Compound	Symmetry	System	Method	Remark	Result
PdSi (palladium monosilicide)	Pnma, No. 62	Pd vacancy (V(Pd))	DFT-r2SCAN	not checked against measurements	migration volume (along b) 1.4 Å³; Vineyard attempt frequency (along b) 36 THz; magnitude of the saddle's imaginary frequency (along b) 2.4 THz
ZrSi2 (zirconium disilicide)	Cmcm, No. 63	Si self-interstitial (Si(i))	DFT-r2SCAN	not checked against measurements	migration volume (along a) 3.5 Å³; Vineyard attempt frequency (along a) 2.6 THz; magnitude of the saddle's imaginary frequency (along a) 4.2 THz
YSi (yttrium monosilicide)	Cmcm, No. 63	Si self-interstitial (Si(i))	DFT-r2SCAN	not checked against measurements; a lower path may exist	migration volume (along b) 4.5 Å³; Vineyard attempt frequency (along b) 7.6 THz; magnitude of the saddle's imaginary frequency (along b) 3.8 THz
Ti5Si3 (pentatitanium trisilicide)	P6_3/mcm, No. 193	Ti–Si vacancy pair	DFT-r2SCAN	not checked against measurements; uses lower magnetic states in which it wasn't relaxed	migration volume (in the basal plane) -0.8 Å³; Vineyard attempt frequency (in the basal plane) 16 THz; magnitude of the saddle's imaginary frequency (in the basal plane) 4.4 THz
Al3Os2	I4/mmm, No. 139	Al vacancy (V(Al))	DFT-r2SCAN	not checked against measurements; uses lower magnetic states in which it wasn't relaxed	migration volume (along c) 7.7 Å³; Vineyard attempt frequency (along c) 2.8 THz; magnitude of the saddle's imaginary frequency (along c) 4.8 THz
Zr2Si (dizirconium silicide)	I4/mcm, No. 140	Zr vacancy (V(Zr))	DFT-r2SCAN	not checked against measurements; uses lower magnetic states in which it wasn't relaxed	migration volume (along c) 2.2 Å³; Vineyard attempt frequency (along c) 12 THz; magnitude of the saddle's imaginary frequency (along c) 3.3 THz
RhSi	Pnma	interstitial Rh	DFT-r2SCAN	not checked against measurements; a lower path may exist	migration volume (along a) 3.2 Å³; Vineyard attempt frequency (along a) 59 THz; magnitude of the saddle's imaginary frequency (along a) 2.6 THz
Al3Ni5	Cmmm, No. 65	Ni self-interstitial (Ni(i)), with the a axis shorter than b	DFT-r2SCAN	not checked against measurements	migration volume (along a) 1.9 Å³; Vineyard attempt frequency (along a) 11 THz; magnitude of the saddle's imaginary frequency (along a) 2.1 THz
AlPt	P2_13, No. 198	substitutional Pt on the Al sublattice paired with a single Al vacancy	DFT-r2SCAN	not checked against measurements	migration volume 4.7 Å³; Vineyard attempt frequency 5.1 THz; magnitude of the saddle's imaginary frequency 2.8 THz
Al3Zr	I4/mmm	interstitial Zr, D023 structure	DFT-r2SCAN	not checked against measurements; its lowest form is Zr on Al's site plus Al interstitial; a lower path may exist	migration volume (along c) 11.4 Å³; Vineyard attempt frequency (along c) 74 THz; magnitude of the saddle's imaginary frequency (along c) 1.5 THz
NiAl3	Pnma, No. 62	Ni vacancy (V(Ni))	DFT-r2SCAN	not checked against measurements	migration volume (along b) 6.0 Å³; Vineyard attempt frequency (along b) 31 THz; magnitude of the saddle's imaginary frequency (along b) 2.9 THz
Ta2Si	I4/mcm	Ta vacancy	DFT-r2SCAN	not checked against measurements	migration volume (in the basal plane) 3.3 Å³; Vineyard attempt frequency (in the basal plane) 5.4 THz; magnitude of the saddle's imaginary frequency (in the basal plane) 2.4 THz
AuAl2	Fm-3m	Au on Al's site paired with one Al vacancy	DFT-r2SCAN	not checked against measurements	migration volume 4.6 Å³; Vineyard attempt frequency 3.6 THz; magnitude of the saddle's imaginary frequency 1.7 THz
AlZr	Cmcm, No. 63	Al self-interstitial (Al(i))	DFT-r2SCAN	not checked against measurements	migration volume (along b) 1.6 Å³; Vineyard attempt frequency (along b) 56 THz; magnitude of the saddle's imaginary frequency (along b) 4.0 THz
ScAl2	Fd-3m, No. 227	substitutional Sc on the Al sublattice paired with a single Al vacancy	DFT-r2SCAN	not checked against measurements	migration volume 7.2 Å³; Vineyard attempt frequency 2.0 THz; magnitude of the saddle's imaginary frequency 3.7 THz
LuSi	Cmcm	Si vacancy	DFT-r2SCAN	not checked against measurements	migration volume (along c) -0.7 Å³; Vineyard attempt frequency (along c) 28 THz; magnitude of the saddle's imaginary frequency (along c) 4.4 THz